Computed values

* BaSO4 (Pnma): rev-vdW-DF2 bulk elastic modulus 58 GPa [lab value: bulk modulus = 58.8 GPa (barite, single crystal, 298 K, Reuss value from single-crystal elastic constants)]